{"compound": "MnO6Pb2W", "space_group": "No. 225", "method": "r²SCAN+U", "magnetization M [μ_B/atom]": 0.0}